First-principles data

cubic Sc2O3, vanadium replacing scandium, on the 24d site with 6 O neighbours at a mean 2.12 Å by G₀W₀@r2SCAN + r2SCAN relaxation energies (remark: less sure for a partly filled d or f shell; the host's gap may be too narrow; not converged with the cell's size; not checked against measurements) => E(+/2+) - E_VBM 2.12 eV
bixbyite In2O3 in Ia-3, interstitial H next to interstitial O, net spin 1 μB at charge +2 and 0 μB at charge +1, in a metastable form at charge +2 by DFT-r2SCAN (remark: the pair isn't bound at some charges; one charge would lose its carrier to a band; the host itself traps this carrier about as well; this method missed its lab check) => E(+/2+) - E_VBM -0.39 eV, E_CBM - E(+/2+) 2.06 eV
beta-Ga2O3 in C2/m, monoclinic, pair made of nitrogen replacing oxygen and sulfur replacing oxygen, in its lowest form at each charge by DFT-HSE06 (remark: its two charges lie on unlike sites or axes; not checked against measurements) => E(+/3+) - E_VBM 1.27 eV, pressure dependence of the (+3/+1) level above EV, d(ET − EV)/dP -7 meV/GPa, shift per unit pressure of the (+3/+1) trap depth measured from the conduction band edge, EC − ET 53 meV/GPa
rutile GeO2 in P4_2/mnm, tetragonal, gallium replacing germanium, net spin 1 μB at charge 0 and 0 μB at charge -1 by DFT-HSE06 => E(-/0) - E_VBM 0.24 eV, E_CBM - E(-/0) 3.53 eV
ordered GeSe0.75S0.25 in P-1, triclinic, silicon interstitial, an ordered alloy by DFT-HSE06 (remark: a lower state may be missing; this method missed its lab check) => E(0/2+) - E_VBM 0.71 eV, E_CBM - E(0/2+) 0.75 eV, E(2-/0) - E_VBM 0.73 eV, E_CBM - E(2-/0) 0.74 eV
CaF2 in Fm-3m, Se on F's site by DD-RSH-CAM (remark: the host's gap may be too wide; this method missed its lab check) => E(+/3+) - E_VBM 5.69 eV, E_CBM - E(+/3+) 7.65 eV, E(0/+) - E_VBM 6.84 eV, E_CBM - E(0/+) 6.50 eV, E(-/0) - E_VBM 7.86 eV, E_CBM - E(-/0) 5.48 eV
an adatom of Ga on free-standing monolayer 2H-WSe2 by DFT-HSE06 (remark: such values missed their lab check) => E(0/+) - E_VBM 1.53 eV, E_CBM - E(0/+) 0.55 eV, vacuum-referenced (+1/0) charge transition level -3.95 eV, E(-/0) - E_VBM 2.28 eV, E_CBM - E(-/0) -0.20 eV, vacuum-referenced (0/-1) charge transition level -3.20 eV
antiferrodistortive SrTiO3, chromium replacing titanium, net spin 0 μB at charge +2 and 1 μB at charge +1 by DFT-r2SCAN (remark: the same atoms are lower as another defect; depends on the cell's size; the host itself traps this carrier about as well; may include a distortion of the host itself; this method missed its lab check) => E(+/2+) - E_VBM 0.45 eV, E_CBM - E(+/2+) 1.86 eV
HfZrO4 in Pc, La on Hf's site next to Ta on Hf's site, an ordered alloy, in its lowest form at each charge by DD-r2SCAN (remark: not checked against measurements) => E(-/0) - E_VBM 5.21 eV, pressure dependence of the (0/-1) level above EV, d(ET − EV)/dP 18 meV/GPa, shift per unit pressure of the (0/-1) trap depth measured from the conduction band edge, EC − ET -4 meV/GPa
monoclinic As2Se3, tungsten replacing arsenic, on the 4e site with 3 Se neighbours at a mean 2.43 Å by DFT-HSE06 (remark: a lower state may be missing; spin-orbit coupling matters here, and is left out; less sure for a partly filled d or f shell) => E(-/0) - E_VBM 1.43 eV, E_CBM - E(-/0) 0.61 eV
CdI2-type HfS2, platinum interstitial by DD-RSH-CAM (remark: a lower state may be missing; spin-orbit coupling matters here, and is left out; less sure for a partly filled d or f shell; this method missed its lab check) => E(0/2+) - E_VBM 0.84 eV, E_CBM - E(0/2+) 1.22 eV
wurtzite CdSe in P6_3mc, hexagonal, lead replacing cadmium by r2SCAN+rVV10 with HSE06 band edges (remark: spin-orbit coupling matters here, and is left out) => E(0/+) - E_VBM 0.65 eV, E_CBM - E(0/+) 0.93 eV
sapphire (Al2O3), pair made of germanium replacing aluminum and yttrium replacing aluminum, in its lowest form at each charge by DFT-r2SCAN (remark: its two charges lie on unlike sites or axes; not checked against measurements) => E(-/+) - E_VBM 4.85 eV, pressure dependence of the (+1/-1) level above EV, d(ET − EV)/dP 32 meV/GPa, shift per unit pressure of the (+1/-1) trap depth measured from the conduction band edge, EC − ET 18 meV/GPa
alpha-quartz SiO2 in P3221, Al on Si's site next to B on Si's site, in its lowest form at each charge by DFT-r2SCAN (remark: the pair may not be bound; not checked against measurements) => E(2-/-) - E_VBM 2.81 eV, pressure dependence of the (-1/-2) level above EV, d(ET − EV)/dP -14 meV/GPa, shift per unit pressure of the (-1/-2) trap depth measured from the conduction band edge, EC − ET 107 meV/GPa
Si-I, pair made of gold at a substitutional site and the silicon self-interstitial, net spin 1 μB at charge 0 and 0 μB at charge -1, in a metastable form at charge 0 by HISS (remark: it has rearranged away from the named sites; one charge is never the lowest (negative U); this method missed its lab check) => E(-/0) - E_VBM 0.88 eV, E_CBM - E(-/0) 0.54 eV
an extra Sn atom in hydrogenated amorphous silicon carbonitride (SiCN:H) with 21% H, mean over cells' lowest sites by PBEsol on r2SCAN geometries (remark: not checked against measurements; the glass is a bond-switching model; the guest binds to a flaw of the glass in some cells; charge or spin leaves the guest in some cells; a charge between them is left out, as it didn't stay on the guest; inside a band) => E(2+/4+) - E_VBM -0.11 eV
Ni_i in amorphous Zn2SiO4, mean over cells' lowest sites by r2SCAN+rVV10 on r2SCAN geometries (remark: not checked against measurements; a learned potential made the glass; inside a band) => E(2+/3+) - E_VBM -0.05 eV
4H-SiC in P63mc, P on Si's site next to a vacancy of Si, on the hexagonal site of Si and the quasi-cubic site of Si, net spin 2 μB at charge +1 and 3 μB at charge 0, in a metastable form at charge +1 by DFT-r2SCAN (remark: the same atoms are lower as another defect; may be a broken-symmetry spin state; the spin is unsure; this method missed its lab check) => E(0/+) - E_VBM 0.40 eV, E_CBM - E(0/+) 2.21 eV
monolayer penta-PdSe2 (free-standing) containing Sb_Se by r2SCAN+rVV10 + spin-orbit coupling (remark: such values missed their lab check) => E(0/+) - E_VBM -0.25 eV, E_CBM - E(0/+) 1.85 eV, vacuum-referenced (+1/0) charge transition level -5.85 eV, E(-/0) - E_VBM 0.90 eV, E_CBM - E(-/0) 0.70 eV, vacuum-referenced (0/-1) charge transition level -4.71 eV
cubic diamond (C), gold at a substitutional site, net spin 1 μB at charge +2 and 2 μB at charge +1 by DFT-HSE06 (remark: the spin is unsure) => E(+/2+) - E_VBM 0.61 eV, E_CBM - E(+/2+) 4.69 eV
monoclinic ZrO2 in P2_1/c, monoclinic, bismuth replacing zirconium, net spin 1 μB at charge 0 and 0 μB at charge -1 by HISS (remark: one charge is never the lowest (negative U); this method missed its lab check) => E(-/0) - E_VBM 2.33 eV, E_CBM - E(-/0) 3.81 eV
wurtzite AlN, phosphorus replacing aluminum, net spin 1 μB at charge -3 and 0 μB at charge -4 by DD-r2SCAN (remark: one charge is never the lowest (negative U); an unsure charge correction) => E(4-/3-) - E_VBM 6.04 eV, E_CBM - E(4-/3-) 0.61 eV
ordered Ga0.75Al0.25P in P-43m, cubic, ruthenium interstitial, an ordered alloy by G₀W₀@r2SCAN + r2SCAN relaxation energies (remark: a lower state may be missing; less sure for a partly filled d or f shell; not converged with the cell's size; not checked against measurements) => E(+/2+) - E_VBM 0.75 eV
beta-Si3N4, rhenium replacing silicon by DD-RSH-CAM (remark: spin-orbit coupling matters here, and is left out; less sure for a partly filled d or f shell) => E(3-/-) - E_VBM 5.19 eV, E_CBM - E(3-/-) 1.68 eV, E(4-/3-) - E_VBM 5.88 eV, E_CBM - E(4-/3-) 0.99 eV
AlSb in F-43m, cubic, vanadium replacing aluminum by DD-RSH-CAM (remark: spin-orbit coupling matters here, and is left out; less sure for a partly filled d or f shell; this method missed its lab check) => E(-/0) - E_VBM 0.73 eV, E_CBM - E(-/0) 1.06 eV
Si2N2O in Cmc2_1, orthorhombic, vanadium replacing silicon, net spin 0 μB at charge +1 and 1 μB at charge 0 by DD-r2SCAN => E(0/+) - E_VBM 2.07 eV, E_CBM - E(0/+) 5.97 eV
densified glassy SiO2 with a single La interstitial, mean over cells' lowest sites by PBEsol on r2SCAN geometries (remark: not checked against measurements; the glass is a bond-switching model) => E(+/3+) - E_VBM 2.31 eV, E(0/+) - E_VBM 4.74 eV
baddeleyite-type HfO2, pair made of niobium replacing hafnium and scandium replacing hafnium, in its lowest form at each charge by HSEsol (remark: not checked against measurements) => E(-/0) - E_VBM 4.10 eV, pressure dependence of the (0/-1) level above EV, d(ET − EV)/dP 27 meV/GPa, shift per unit pressure of the (0/-1) trap depth measured from the conduction band edge, EC − ET -16 meV/GPa
ZB GaAs, silver replacing gallium, net spin 1 μB at charge -1 and 0 μB at charge -2 by HISS (remark: this method missed its lab check) => E(2-/-) - E_VBM 0.67 eV, E_CBM - E(2-/-) 1.05 eV; vs measured: GaAs (F-43m): defect level above the valence band 0.238 eV (for Ag, acceptor, second of two levels)
zinc-blende GaP, manganese interstitial by r2SCAN with HSE06 band edges (remark: a lower state may be missing; less sure for a partly filled d or f shell) => E(+/2+) - E_VBM 1.08 eV, E_CBM - E(+/2+) 1.18 eV, E(0/+) - E_VBM 1.64 eV, E_CBM - E(0/+) 0.62 eV
In3AlAs4 in P-43m, Au on Al's site, an ordered alloy by DFT-HSE06 (remark: spin-orbit coupling matters here, and is left out; less sure for a partly filled d or f shell; a lower state may be missing) => E(0/+) - E_VBM 0.16 eV, E_CBM - E(0/+) 0.88 eV, E(-/0) - E_VBM 0.47 eV, E_CBM - E(-/0) 0.57 eV
wurtzite BeO in P63mc, B on Be's site next to a vacancy of Be, in its lowest form at each charge by DFT-HSE06 (remark: not checked against measurements) => E(-/0) - E_VBM 1.89 eV, pressure dependence of the (0/-1) level above EV, d(ET − EV)/dP 6 meV/GPa, shift per unit pressure of the (0/-1) trap depth measured from the conduction band edge, EC − ET 44 meV/GPa